Computed values

compound; symmetry; system; functional; remark; result
BeGeN2; Pmc2_1, No. 26; -; HSEsol; -; heat of formation -0.80 eV per atom
Cs2Cd2Te3; C2/c, No. 15; -; r2SCAN meta-GGA; -; "modulus of rigidity (G) 9 GPa; Young's modulus of elasticity 24 GPa"
ZnBe3Se4; P-43m, No. 215; temperature: 300, mass of: Zn, mass: 24.3; Boltzmann equation in r²SCAN, with Zn's mass set to 24.3; -; "share of κ_lat due to interband phonon tunnelling at 300 K (r2SCAN, Boltzmann equation, mass substitution on one element) 0.91 %; r2SCAN BTE 4ph share of heat-carrying phonon scattering at T = 300 K with mass substitution on one element 7.2 %; mean free path Λ50 at which the normalized cumulative κ_lat reaches 0.5 (r²SCAN BTE, one element's mass modified, T = 300 K) 144.2 nm; lattice thermal conductivity along the a axis at 300 K from the Boltzmann transport equation in r2SCAN with the atomic mass of one element changed 46.23 W m⁻¹ K⁻¹; r2SCAN lattice thermal conductivity κ_lat in the b direction at 300 K from the Boltzmann transport equation with one element's mass altered 46.23 W m⁻¹ K⁻¹; c-axis lattice thermal conductivity at 300 K from the Boltzmann transport equation in r2SCAN with the atomic mass of one element altered 46.23 W m⁻¹ K⁻¹"
GaSbHBr; P3m1, No. 156; -; r²SCAN with independent particles and HSE06's gap, at long wavelengths; -; "long-wavelength birefringence in the independent-particle approximation 0.552; index of refraction n(λ → ∞) at the independent-particle level 2.55"
LaCuW2O8; P-1, No. 2; -; r2SCAN meta-GGA; -; "density 7.10 g cm⁻³; decomposition energy (negative if stable) 13 meV atom⁻¹; E_coh 6.34 eV per atom"
FeNi9; P4/m, No. 83; -; r2SCAN meta-GGA; -; bulk modulus 215 GPa
spinel MgRh2O4; Fd-3m, No. 227; temperature: 300; DFT (PBEsol); -; PBEsol phonon thermal conductivity in the c direction at 300 K from the Boltzmann transport equation 45.56 W m⁻¹ K⁻¹
MgZn3O4; P3m1, No. 156; -; r2SCAN meta-GGA; -; V/N 11.8 A^3/atom
wulfenite (PbMoO4); I41/a; -; r2SCAN meta-GGA; -; net spin moment 0.00 μB per atom
Cs3(P2O2F10)(PF6); P-1; -; r²SCANh; -; V/N 16.3 A^3/atom
Cd2AsI; I-42d, No. 122; temperature: 300; r²SCAN+rVV10; -; lattice thermal conductivity along the c axis at 300 K (BTE, r2SCAN) 0.72 W m⁻¹ K⁻¹
Cr2BeSiB2; Amm2, No. 38; -; r2SCAN meta-GGA; -; "density 5.16 g cm⁻³; decomposition energy (negative if stable) -33 meV atom⁻¹; E_coh 4.97 eV per atom; density of states at the Fermi level 0.27 per eV per atom"
ScRh2Ga9(114) surface; I4/m, No. 87; -; r2SCAN meta-GGA; -; E_vac − EF 4.20 eV
YRu2GeC; Cmcm; -; DFT (PBEsol); -; computed VBM–CBM gap 0.00 eV
Co4Nb2O9; P-3c1, No. 165; temperature: 300; Boltzmann equation in the hybrid HSE06; without scattering by spins; "average lattice thermal conductivity at 300 K from the Boltzmann transport equation (HSE06) 4.03 W m⁻¹ K⁻¹; smallest eigenvalue of κ_lat (HSE06, phonon BTE, T = 300 K) 4.00 W m⁻¹ K⁻¹; ratio of κL along the most conductive direction to that along the least conductive at 300 K (Boltzmann transport, HSE06) 1.02"
diphosphorus trisulfide; C2, No. 5; -; r²SCAN+rVV10; -; "density 2.27 g cm⁻³; E_coh 3.44 eV per atom"